Simulation summary

Calculations on InBa5 (No. 123) with PBEsol yield an elastic stiffness coefficient c33 of 12.00 GPa, an elastic stiffness coefficient c44 of 9.32 GPa, a Poisson's ratio (Hill) of 0.228, an aggregate compressional wave velocity VP of 2.124 km/s, a shear sound speed (polycrystalline) of 1.261 km/s and a Debye temperature (elastic) of 112.1 K.
Calculations on 3R-indium monoselenide (under an applied pressure of 6 GPa) with PET-OMat-S+D3(BJ) (machine-learned potential) yield an atomic volume of 25.5 Å3/atom.